DFT results

Within RPBE, FeB-type hafnium monoboride [No. 62] (remark: −0.95 eV on another face) is found to have an E_ads(H) − E_ads(CH3) (RPBE) of -0.70 eV.